At the PBEsol level, TaNbVC2N [Pm] shows a volume per atom of 10.8 A^3/atom.

At the PBE level, Ga2PSb [Pmn21] shows a volume per atom of 25.1 A^3/atom.